Calculated properties

spinel CoCr2O4 in Fd-3m by r2SCAN+U with the gap of HSE06, with independent particles → film extinction coefficient at 193 nm 0.61, film RI at 193 nm 2.64
ordered Mg0.25Zn0.75O in Cm, no. 8 by harmonic phonons in HSE06 (as a correction to r2SCAN's) → 1D u_rms (O, 298 K, HSE06) 0.08 Å, HSE06 oxygen phonon band center 453 cm⁻¹
CdAlSbTe in Pca2_1, no. 29 by r2SCAN, harmonic → minimum optical phonon frequency at q = 0 (r2SCAN, imaginary given as negative) 35 cm⁻¹, ω_max(Γ) (r2SCAN, no LO-TO splitting) 316 cm⁻¹, lowest cell-doubling phonon frequency (r2SCAN, negative if imaginary) 31 cm⁻¹, phonon ω_min (r2SCAN, negative if imaginary, else 0) 0 cm⁻¹, highest r2SCAN phonon frequency 326 cm⁻¹, r2SCAN phonon frequency averaged over all modes 148 cm⁻¹
HgAs2 in P6_3/mmc, no. 194 by Boltzmann transport at a constant relaxation time (r2SCAN's bands fitted to HSE06's, with spin-orbit coupling) → Nv*K* at 600 K for a hole density of 10²¹ cm⁻³ 0.9
In2Te in R-3m, no. 166 by r2SCAN+rVV10 → ρ 6.54 g/cm^3, energy relative to competing phases 50 meV/atom, cohesive energy per atom 2.84 eV/atom, electronic DOS g(EF) 0.37 per eV per atom; vs expt.: In2Te (phase not stated): density 6.47 g/cm³
Th6PdC4 in Cmcm, no. 63 by Boltzmann equation in r2SCAN (remark: without scattering by electrons; metallic, and in good metals electrons carry most of the heat; the lattice part leaves out scattering by electrons, so may be too high) → κph anisotropy ratio (max/min, 300 K, r2SCAN-BTE) 2.37, κ_lat along the lowest-conductivity axis (T = 300 K, BTE, r²SCAN) 2.19 W/mK, lattice thermal conductivity (κxx + κyy + κzz)/3 at 300 K (r2SCAN, BTE) 3.39 W/mK
Li4OsH6 in R-3c, no. 167 by r2SCAN meta-GGA → magnetic moment per atom 0.0 Bohr magnetons per atom
Mg2InN in P63/mmc by r2SCAN meta-GGA → ρ(300 K) for 8 nm × 8 nm wire from r2SCAN 42.3 uOhm cm
AcN in P6_3mc, no. 186, temperature: 300, mass of: N, mass: 227.0 by Boltzmann equation in r2SCAN+rVV10, with N's mass set to 227 → off-diagonal share of the phonon thermal conductivity at 300 K from r2SCAN Boltzmann transport with one atomic species assigned a different mass 0.99 %, relative weight of four-phonon processes in the scattering of heat-conducting phonons at 300 K after changing the mass of one atomic species (r2SCAN Boltzmann transport) 6.4 %, phonon mean free path at 50% cumulative lattice thermal conductivity at 300 K (BTE, r2SCAN, one element's mass changed) 37.6 nm, a-axis lattice thermal conductivity κ_lat at 300 K with mass substitution on one element (r2SCAN, phonon BTE) 6.31 W/mK, κl,b (300 K, BTE, r2SCAN, mass substitution on one element) 6.31 W/mK, κL along c at 300 K (r2SCAN BTE, mass of one atomic species changed) 7.98 W/mK
Ti5CN4 in R-3m, no. 166 by a learned potential, Reuss's bound at 300 K, on a structure that the potential relaxed and DFT didn't → MLIP-predicted bulk modulus (Reuss average) at 300 K 282.2 GPa
BiAs in R3m, no. 160 by r2SCAN+rVV10, quasi-harmonic to first order → linear thermal expansivity α averaged from 300 K to 1000 K using the r2SCAN meta-GGA 10.7 ×10⁻⁶ K⁻¹, αV BT (300 K, r²SCAN) 1.24 MPa/K, mode-averaged Gruneisen parameter ⟨γ⟩ at T = 300 K (vdW-corrected r2SCAN) 0.858, r2SCAN-calculated average linear thermal expansivity at T = 300 K 10.5 ×10⁻⁶ K⁻¹
AgZn2AlS4 in I-42m, no. 121 by r2SCAN meta-GGA → cell volume per atom 20 Å3/atom